{"compound": "CdFe2SnO6 (cadmium iron tin oxide)", "space_group": "#57", "method": "r2SCAN+U", "density ρ [g/cm³]": 6.14, "decomposition energy (negative if stable) [meV atom⁻¹]": 27}
{"compound": "Hf3WN6 (hafnium tungsten nitride)", "space_group": "#206", "system": "spin-unpolarized", "method": "r2SCAN meta-GGA", "density ρ [g/cm³]": 10.94, "cohesive energy [eV atom⁻¹]": 7.02}
{"compound": "K2Hg2O2(O2)", "space_group": "#65", "method": "DD-r2SCANH with spin-orbit coupling", "theoretical band-gap energy [eV]": 2.16}
{"compound": "Hg2Se (mercury selenide)", "space_group": "#166", "system": "start: HSE06", "method": "G₀W₀@HSE06 with spin-orbit coupling", "class margin from G₀W₀ quasiparticle energies [eV]": 0.25}
{"compound": "intermetallic Y3Co13Al2", "space_group": "#65", "method": "r2SCAN meta-GGA", "maximum local moment m_max [Bohr magnetons]": 1.92, "Js [T]": 0.00, "absolute DOS spin polarization at EF [%]": 0.00, "energy of the lowest non-ferromagnetic order relative to the ferromagnetic state [meV per magnetic atom]": -14}
{"compound": "Bi2SnTe5", "space_group": "C2/m", "method": "r2SCAN+rVV10", "formation energy [eV atom⁻¹]": -0.23}
{"compound": "PtGaAlO5 (platinum gallium aluminum oxide)", "space_group": "#9", "method": "r2SCAN meta-GGA", "net magnetic moment μ [μB per atom]": 0.00}
{"compound": "Ba3Nb2Mo2O12 (barium niobium molybdenum oxide)", "space_group": "#40", "method": "GGA-PBEsol", "formation energy [eV atom⁻¹]": -2.71}
{"compound": "ScTi4Co3Pd12", "space_group": "R3m", "method": "r2SCAN meta-GGA", "minimum optical phonon frequency at q = 0 [cm-1]": 69, "ω_max(Γ) without LO-TO splitting [cm-1]": 271}
{"compound": "Ba2NiAlN3", "space_group": "Pbca", "method": "r2SCAN meta-GGA", "average volume per atom [Å^3/atom]": 18.3}
{"compound": "SrMg2Ge (strontium magnesium germanide)", "space_group": "#131", "method": "r2SCAN meta-GGA", "density ρ [g/cm³]": 2.95, "decomposition energy (negative if stable) [meV atom⁻¹]": 200, "cohesive energy [eV atom⁻¹]": 2.55, "density of states at the Fermi level [per eV per atom]": 0.34}
{"compound": "LaCoB4 (lanthanum cobalt boride)", "space_group": "#55", "system": "(101) surface", "method": "r2SCAN meta-GGA", "surface formation energy [J/m²]": 1.69}
{"compound": "CsTiF3 (cesium titanium fluoride)", "space_group": "#187", "method": "HSE06 hybrid DFT", "theoretical smallest direct band-gap energy Eg,dir [eV]": 1.48}
{"compound": "VMn5C3", "space_group": "P2/m", "system": "double counting: fixed, bands: pbesol, kelvin: 600", "method": "PBEsol+DMFT at 600 K with a fixed double counting", "percentage of magnetic-ion-derived states at the poorer edge of the DMFT gap Eg, reported as 0 if Eg is zero or set by a wide band [%]": 0.00}
{"compound": "NbAsO3", "space_group": "#4", "method": "r2SCAN+rVV10", "average volume per atom [Å^3/atom]": 14.4}
{"compound": "Fr2PtSb2 (francium platinum antimonide)", "space_group": "#63", "system": "(010) surface", "method": "r2SCAN+rVV10", "surface formation energy [J/m²]": 0.24}
{"compound": "intermetallic Y2Ti3Ni", "space_group": "#166", "method": "r2SCAN meta-GGA", "average volume per atom [Å^3/atom]": 20.2}
{"compound": "CaMo", "space_group": "P4/nmm", "method": "r2SCAN meta-GGA", "net magnetic moment μ [μB per atom]": 0.00}
{"compound": "Zn2InAsN4", "space_group": "#82", "method": "r2SCAN meta-GGA", "formation energy [eV atom⁻¹]": -0.09}
{"compound": "Bi2SiS5", "space_group": "#2", "method": "HSE06+D3", "average volume per atom [Å^3/atom]": 22.7}
{"compound": "intermetallic Ni2Pd3", "space_group": "#129", "method": "GGA-PBEsol", "maximum local moment m_max [Bohr magnetons]": 0.90, "Js [T]": 0.44, "absolute DOS spin polarization at EF [%]": 74, "energy of the lowest non-ferromagnetic order relative to the ferromagnetic state [meV per magnetic atom]": 6}
{"compound": "CrSnF7 (chromium tin fluoride)", "space_group": "#74", "method": "r2SCAN+U+rVV10", "formation energy [eV atom⁻¹]": -2.79}
{"compound": "Na6Mn2GaO3F7", "space_group": "#156", "method": "r2SCAN+U", "theoretical smallest direct band-gap energy Eg,dir [eV]": 1.90}
{"compound": "YNi2F7 (yttrium nickel fluoride)", "space_group": "#4", "method": "r2SCAN+U", "maximum local moment m_max [Bohr magnetons]": 1.75, "Js [T]": 0.00, "energy of the lowest non-ferromagnetic order relative to the ferromagnetic state [meV per magnetic atom]": -17}